According to vdW-DF-C09, ScNi2Ge2 (100) (I4/mmm) (7.7 Å film) (remark: doubtful: it includes the strain energy of another functional's geometry) has a γ_surf of 1.96 J m-2. According to PBEsol, a neutral Sb vacancy (next to 1 Se and 5 Te) in a sheet of Sb6SeTe8 (30-atom cell) has a work function φ of 4.45 eV. According to r2SCAN, a neutral Cs vacancy in Cs2PbCl2At2 (I4/mmm) (35-atom cell, from the pure elements) has a ΔE_f of 4.40 eV. According to MVS, a slab cut parallel to the (110) plane of Y2PtIn (about 10 Å thick (on the ordered crystal's own axes), with Ga for the outermost In) has a work function φ of 3.24 eV. At the PET-OMAD-S+D3(BJ) (machine-learned potential) level, AuHgS (C2/m) (remark: doubtful: it relaxed to a cell whose proportions differ from the given one's by over 8%) shows a G_VRH of 6.41 GPa, a Young's modulus E in the Hill approximation of 18.25 GPa, a Poisson's ratio (Voigt–Reuss–Hill average) of 0.424, a v_L (polycrystal) of 2.103 km/s, an aggregate shear-wave velocity V_S of 0.764 km/s and an elastic-constant Debye temperature T_D of 92.65 K. At the PET-OMat-S (machine-learned potential) level, a Mo atom occupying a Hf lattice site in Hf2Ni9As (P4/mmm) (1 in 8) shows a substitution energy E_sub of 2.28 eV. At the vdW-DF2 level, Ag3Br2Cl2 (100) (P-1) (7.8 Å film) shows an ionization potential of 6.69 eV. At the vdW-DF-cx level, a neutral Ti-on-Te antisite defect in Hf3TiSe6Te2 (P2/m) (24-atom cell, from the pure elements) (remark: doubtful: it includes the strain energy of another functional's geometry) shows a ΔE_f of 2.93 eV. According to PBEsol, Nb3W2Mo2 (R-3m) (remark: without LO-TO splitting) has an ω_max(Γ) of 256 1/cm. According to PBEsol, a neutral Mg vacancy (12-fold site) in Mg6ZnIn2 (P-62m) (27-atom cell) has a density of states N(E) averaged over approximately E_F ± 0.4 eV of 0.408 states/eV per atom. According to PBEsol, a Pb atom occupying a Ba lattice site in barium monouranate (Pbcm) (1 in 4) has a substitution energy E_sub of 4.45 eV. At the HSE06 level, a slab cut parallel to the (110) plane of MnAu2Zn (about 9 Å thick) shows a density of states N(E) averaged over approximately E_F ± 0.2 eV of 0.285 states/eV per atom, a spin polarization near E_F of -4.47 % and a maximum spin magnetic moment on a single atom of 4.574 Bohr magnetons.